Calculated properties

α-cristobalite SiO2(101) slab terminated by 4.9 single Si–OH groups per nm² of surface, etch step (*CH2)(*O)2SiF + H(g) → (*CH2)(*O)SiF• + *OH (H• breaking the Si-O back bond, from the O side; CH2 in place of one of the site's O neighbours), 1.63 nm² cell by r²SCAN+rVV10 -> ΔZPE of reaction, from isolated reactants to product 0.24 eV
Ge(100)-(2×1), with one I on each dimer atom, etch step (*Ge)2(*GeI)GeI + H(g) → Ge-H-Ge, with the radical bridging the two atoms whose bond has parted (H• breaking the Ge-Ge dimer bond), 1.28 nm² cell by r²SCAN+rVV10 (remark: its electronic state is in doubt) -> ΔZPE of reaction (separated reactants → product) 0.16 eV